* amorphous InGaZnO4 (cooled at 3 K/ps), In atom (bonded to 6 O; 2.81 Å from the defect) at an O vacancy holding two H (charge +2; as one H on metal and a hydroxyl; the missing O was bonded to 3 Ga; nearest metals Ga at 1.6 Å, Ga at 2.1 Å, Ga at 2.7 Å, Ga at 2.9 Å and In at 3.4 Å): DFT (r2SCAN) (remark: such values missed their lab check, which had only other elements; a learned potential made the glass; includes a lasting rearrangement of the glass) quadrupole coupling C_Q of ¹¹⁵In -176 MHz, field-gradient asymmetry η 0.59